Simulation summary

We ran HSE06-D3(BJ)//r2SCAN+rVV10 on the reaction Hf* + 4 F* + 3 Htfac(g) → Hf vacancy + HfF(tfac)3(g) + 3 HF(g) (tfac = trifluoroacetylacetonate) at a top Hf atom (originally bonded to 6 F; already out on the surface, 6.3 Å from its lattice site) on fluorinated m-HfO2(-111) with 18.3 F/nm² (rebuilt surface geometry, in-plane cell area 1.31 nm²) (remark: r2SCAN+rVV10 missed its lab check on which materials etch; the surface has many rebuilt forms, and lower ones may exist; the surface is metastable, as it has a lower form) and found that its overall reaction energy per removed atom is 2.09 eV.
We ran r2SCAN+rVV10 on the etch reaction HfF4(s) + 2 Hdmae(g) → HfF2(dmae)2(g) + 2 HF(g) (dmae = 2-dimethylaminoethoxide) of HfF4 bulk [C2/c] and found that its overall reaction energy per removed atom is 2.33 eV.